- Sn3Ge7Si2 (No. 8): PET-OMAD-S (machine-learned potential) volume 24.9 Å³ per atom
- GaIrRuMn (No. 160): DFT (PBEsol) volume 13.2 Å³ per atom